Computed values

Formula  Functional  Remark  Log10 of the backward rate constant in s⁻¹ (300 °C, per site at unit coverages)
the reaction SiICH3* → SiCH3* + I* on Mo(110)  harmonic transition-state theory on r²SCAN+rVV10//rev-vdW-DF2  the same calculation in rev-vdW-DF2 missed its lab check on barriers; no saddle, as the path falls straight to the products; a reactant or product has no intact minimum  -9.8